At the hybrid DFT (HSE06) level, Cs₄Au₂O [Pmma] shows a calculated band gap of 1.59 eV.
At the hybrid DFT (HSE06) level, CaMg₂Bi₂ [P3̄m1] shows a calculated band gap of 1.09 eV.
At the r2SCAN+rVV10 level, Li₅BiS₄ [P2₁/m] shows a calculated band gap of 1.02 eV.
At the optB86b-vdW level, SnGeS2 [Pmc21] shows a calculated band gap of 0.08 eV.
At the hybrid DFT (HSE06) level, BaPoO₃ [P6₃mc] shows a calculated band gap of 5.01 eV.
According to DD-RSH-CAM, MgS₂O₇ [P2₁] has a calculated band gap of 11.44 eV.
At the hybrid DFT (HSE06) level, RbBiF₆ [R3̄] shows a calculated band gap of 5.92 eV.
At the r2SCAN+U level, Pb2MnWO6 [R3m] shows a calculated band gap of 1.81 eV.
At the hybrid DFT (HSE06) level, K₂CuMnCl₆ [Pbam] shows a calculated band gap of 0.37 eV.
At the hybrid DFT (HSE06) level, Rb₂CuSbCl₆ [Fm3̄m] shows a calculated band gap of 1.62 eV.
According to DFT (PBE), KLiTe [P6₃/mmc] has a calculated band gap of 2.29 eV.
According to DFT (r2SCAN), UIrAl [P6̄2m] has a calculated band gap of 0.00 eV.